| compound | space group | theory | result |
|---|---|---|---|
| Cu2ZnGeSe2S2 | Fmm2 | r²SCAN | Fröhlich polaron constant α of conduction electrons 0.146; electron polaron binding energy 4.6 meV; electron polaron effective mass 0.11 mₑ; α_h 0.309; binding energy of the hole polaron 9.6 meV; mean longitudinal optical phonon energy 32 meV |
| TaOF3 | Cmcm, orthorhombic | r2SCAN+rVV10 and r2SCAN | Fröhlich polaron constant α of conduction electrons 3.83; electron polaron binding energy 240 meV; α_h 5.65; mean longitudinal optical phonon energy 61 meV |
| SrLaAl3O7 | Cmm2, orthorhombic | r²SCAN | Fröhlich polaron constant α of conduction electrons 2.53; electron polaron binding energy 152 meV; electron polaron effective mass 0.83 mₑ; α_h 7.90; mean longitudinal optical phonon energy 58 meV |
| AgAlSiO4 | I-4, tetragonal | r²SCAN | Fröhlich polaron constant α of conduction electrons 2.23; electron polaron binding energy 127 meV; electron polaron effective mass 0.72 mₑ; α_h 8.06; mean longitudinal optical phonon energy 55 meV |